{"formula": "Fd-3m Si(100) on Fd-3m Ge(100), fit 2", "xc": "r²SCAN+rVV10", "work of separation [J/m²]": 2.77, "interface dipole [eV]": -0.02}
{"formula": "P63/mcm Y5Ge3(0001) on I-42d SiO2(101)", "xc": "r²SCAN+rVV10", "remark": "this method failed a lab check: work of separation", "work of separation [J/m²]": 1.97}